{"compound": "TiIrPdCu", "space_group": "F-43m", "system": "(1 1 0) slab, 10.7 Å film", "method": "HSE12s", "calculated Eg [eV]": 0.00}
{"compound": "Ga6P3As2Sb", "space_group": "Pm", "system": "neutral vacancy on the P sublattice (V_P) (site 2 of 3), 24-atom cell", "method": "DFT (PBEsol)", "remark": "doubtful", "total spin moment per cell [Bohr magnetons]": 0.161, "largest atomic spin magnetic moment [Bohr magnetons]": 0.014}